| crystal | symmetry | system | method | remark | result |
|---|---|---|---|---|---|
| amorphous In-Ga-Zn oxide (In:Ga:Zn = 1:4:1) | - | O atom (bonded to 3 Ga; 2.81 Å from the defect) at interstitial H (charge -1; as a hydroxyl; nearest metals Ga at 2.4 Å, Ga at 2.4 Å, Ga at 2.4 Å, Ga at 2.5 Å and Ga at 2.8 Å) | LAK on r²SCAN geometries | such values missed their lab check; a learned potential made the glass; it may ionize in a larger cell; metals trap two of the electrons, and in HSE06 such forms are almost never as stable as charge +1 | C_Q(¹⁷O) 3.76 MHz |
| extra Mo atom in fluorosilicate glass (SiOF) with 7% F | - | in the 0 charge state, mean over the most stable site of each cell | DD-PBE0 on r²SCAN geometries | not checked against measurements; the glass is a bond-switching model; the glass settled further in some cells | solution energy referenced to the isolated Mo atom -0.35 eV |
| the reaction CH3CC* → CH2CC* + H* on Ru(10-11) | - | - | rev-vdW-DF2 | not checked against measurements | energy of reaction with all species adsorbed separately -0.06 eV |
| gaseous tricarbonyl(1,3-cyclohexadiene)ruthenium (Ru(chd)(CO)3) | - | O atom (bonded to C; one of 3 alike), isolated molecular species | r²SCAN ΔSCF on r²SCAN+rVV10 geometries | its lab check passed, but lacked some of these elements | O 1s core ionization energy (vacuum-level reference, calibrated using one measured peak) 539.18 eV; XPS chemical shift of O 1s vs. O bonded to 2 H in H2O(g) -0.72 eV; ΔBE_initial(O 1s) vs. O bonded to 2 H in H2O(g) 1.88 eV; final-state contribution to the O 1s core-level shift relative to O bonded to 2 H in gas-phase H2O -2.60 eV |
| a-InGaZnO4 obtained at a quenching rate of 3 K ps⁻¹ | - | O atom (bonded to 1 Ga and 2 Zn; to 1 Ga and 3 Zn without the defect; 3.91 Å from the defect) at interstitial H (charge -1; as a hydroxyl; nearest metals Ga at 2.4 Å, Zn at 2.6 Å, Ga at 2.6 Å, In at 2.7 Å and In at 2.9 Å) | r²SCAN | not checked against measurements; a learned potential made the glass; metals trap two of the electrons, and in HSE06 such forms are almost never as stable as charge +1; includes a lasting rearrangement of the glass; without the cell's charged background, about 0.2 eV higher per unit of positive charge; with the core hole its sign may differ | initial-state O 1s core-level shift (CLS) from the mean O binding energy in the defect-free film -0.49 eV; initial-state O 1s core-level binding energy shift relative to the same atom in the defect-free structure -0.21 eV |
| amorphous form of Ga2O3 | - | O atom (bonded to 3 Ga; 3.38 Å from the defect) at an O vacancy (charge 0; the missing O was bonded to 4 Ga; nearest metals Ga at 1.5 Å, Ga at 1.8 Å, Ga at 2.3 Å, Ga at 2.3 Å and Ga at 3.4 Å) | HSE06 on r²SCAN geometries | such values missed their lab check; a learned potential made the glass | C_Q(¹⁷O) 5.81 MHz |
| silica | P3121, trigonal | α-quartz, under hydrostatic tension | GGA-PBEsol | - | stress under hydrostatic tension at 0.8% mean linear strain 0.69 GPa; stress under hydrostatic tension at 2% mean linear strain 1.57 GPa; stress under hydrostatic tension at 2.5% mean linear strain 1.89 GPa; stress under hydrostatic tension at 3% mean linear strain 2.24 GPa; stress under hydrostatic tension at 3.5% mean linear strain 3.51 GPa; stress under hydrostatic tension at 3.8% mean linear strain 4.43 GPa |
| a-TiO2 (4.1 OH/nm²) | - | HfCl4 adsorbed on a full inhibitor layer of acetic acid (bound by AcOH + OH* → C2H3O2* + H2O; 4.1 per nm²), less one molecule per cell,, supercell area of 1.46 nm² | transition-state theory on HSE06-D3(BJ)//r²SCAN+rVV10 | not checked against measurements; one patch of a glass that a learned potential made; with estimated vibrations | Arrhenius activation energy Ea,des for desorption of the intact molecule, T = 250 °C 1.36 eV; log10 of the molecular desorption rate constant in s⁻¹ at 150 °C 1.1; log10 of the molecular desorption rate constant in s⁻¹ at 250 °C 4.3; log10 of the molecular desorption rate constant in s⁻¹ at 350 °C 6.3 |
| Co(cyclo[CCHCHCHCH])(CO)2 adsorbed on Al/Co-terminated CoAl(110) | - | - | RPBE//rev-vdW-DF2 | the same calculation in rev-vdW-DF2 missed its lab check | formation energy w.r.t. Co(s) + CH4(g) + H2O(g) + H2(g) 9.72 eV |
| H-passivated Si0.75Ge0.25(001)-2×1, except at the reaction site, pseudomorphic to Si with −1.0% in-plane strain | - | reaction Ge2H6(g) → GeH3* + GeH3* (dissociative adsorption) at the two atoms of one dimer (bare Ge and bare Ge), surface supercell of 2.36 nm² | transition-state theory on HSE06-D3(BJ)//r²SCAN+rVV10 with a ωB97M-V cluster correction | r2SCAN+rVV10 missed its lab check on barriers; one random arrangement of the alloy | log₁₀ of the first-order rate constant for reaction from the adsorbed state, in s⁻¹, at 800 °C 7.5; log₁₀ of the first-order rate constant for reaction from the adsorbed state, in s⁻¹, at 1000 °C 8.3 |
| amorphous In-Ga-Zn oxide (In:Ga:Zn = 4:2:3) | - | Zn atom (neighbours O at 1.87, 1.93, 2.01 and 2.03 Å; nearest metal Zn at 2.97 Å; 4.43 Å from the defect) at an O vacancy (charge +1; the missing O was bonded to 1 In, 1 Ga and 1 Zn; nearest metals Ga at 1.7 Å, In at 2.3 Å, Zn at 2.4 Å, In at 2.9 Å and Zn at 3.2 Å) | r²SCAN | not checked against measurements; a learned potential made the glass; it may ionize in a larger cell; the isotropic part lacks core polarization; this form is never the stable one in HSE06 | ⁶⁷Zn isotropic hf coupling 12.0 MHz; principal value of A(⁶⁷Zn) with the smallest magnitude 11.2 MHz; ⁶⁷Zn hyperfine coupling Ayy (intermediate-magnitude principal value) 11.3 MHz; ⁶⁷Zn hyperfine principal value (largest in magnitude) 13.4 MHz |
| aqueous Ti–N bond cleavage by H2O2 (O–O bond intact) in the Ti(OH)3-NHTi(OH)3 cluster model of an oxidized titanium nitride surface | - | with 3 extra explicit water molecules and 1 M etchant, route where the new group first attaches to the metal | ωB97M-V/C-PCM//B3LYP-D4 | this method missed its lab check; the metal has fewer neighbors than in many solids, so may react far more easily than its film; the metal may hold too few waters; ωB97M-V's barriers on metals are below measured ones; forms with a further bridge, which can be much lower, were left out | Gibbs free energy of activation ΔG‡ at 25 °C for the greatest climb from the reactants or any previously reached minimum 56.8 kJ mol⁻¹; log10 of the Eyring rate constant per bond (s⁻¹) at 25 °C and 1 M etchant 2.8 |
| O-site vacancy in 1:1 In:Zn amorphous oxide (cation atomic ratio) | - | EF at CBM, ½O2 as reference state, 162-atom structure no. 3 | DD-PBE0 | a learned potential made the glass; not checked against measurements | formation energy of the most favorable site in the +2 charge state 1.85 eV; formation energy of the most favorable site in the 0 charge state 2.61 eV |
| titanium disilicide | Fddd, orthorhombic | Mn interstitial | r²SCAN | - | QTAIM atomic charge q(Mn) -1.29 e; local magnetic moment on Mn 0.0 μB; defect relaxation volume 18.2 Å3; shortest manganese-silicon distance 2.08 Å; shortest manganese-titanium distance 2.41 Å |
| monoclinic hafnium oxide | - | pair made of a F-on-O substitution and the N interstitial, defect charge 0, O site with CN = 3, host d(O–Hf) = 2.04–2.14 Å | r²SCAN | - | Bader charge on a single O atom at 3.0 Å from the defect centre -1.36 e; Bader charge on a single O atom at 3.1 Å from the defect centre -1.28 e; Bader charge on a single O atom at 3.2 Å from the defect centre -1.28 e; Bader charge on a single Hf atom at 3.6 Å from the defect centre 2.65 e; mean QTAIM charge q(O) of 2 atoms 3.8 Å from the centre of the defect -1.33 e; Bader charge on a single O atom at 4.2 Å from the defect centre -1.28 e |
| HfF4(100) plus one HfF4 unit | - | ligand transfer F* + AlCl(CH3)2 → CH3* + AlFCl(CH3), which hands CH3 to the added Hf atom (originally bonded to 6 F), cell area 1.52 nm² | ωB97M-V//r²SCAN+rVV10 | not checked against measurements | E_ads of the reactant prior to reaction (more negative = stronger binding) -1.99 eV; ΔE_rxn (separated reactants → separated products) 0.34 eV; ΔE from separated reactants to adsorbed products, prior to desorption -1.12 eV; energy of the desorbed gaseous product relative to its adsorbed state 1.46 eV |